Simulation summary

ScHf3C2O2 (P3m1) / MACE-MPA-0 (machine-learned potential) / K_0 186 GPa
Hf5As4 (I4/m) / PET-OMAD-S (machine-learned potential) / K_0 82 GPa
CaLaAuGa (F-43m) / PET-OMAD-S (machine-learned potential) / K_0 59 GPa
WRh3 (Pm-3m) / HSEsol / K_0 349 GPa